compound & theory & calculated energy band gap [eV] & experiment \\
\hline
zinc silicate-IV & r2SCANh & 4.3 & Zn2SiO4 (willemite, R-3): band gap = 5.4 eV \\